Calculated properties

MnRhO4 (P21/c); r2SCAN+U; plasma frequency: 1.03 eV; rms Fermi velocity: 1.83 ×10⁵ m/s; resistivity times mean free path: 92.7 ×10⁻¹⁶ Ω m²; lowest plasma frequency: 0.70 eV; highest plasma frequency: 1.27 eV; resistivity times mean free path along best axis: 64.6 ×10⁻¹⁶ Ω m²
K3LiPu2O9 (P-3m1); r2SCAN+U; sizes of spin moments (with spin-orbit coupling, Pu): 1.19 μB